hexagonal Rh3Al in P63/mmc, No. 194, (0001) slab, 8.6 Å film by DFT (LDA) -> average DOS within approximately ±0.2 eV of the Fermi level 1.248 states/eV per atom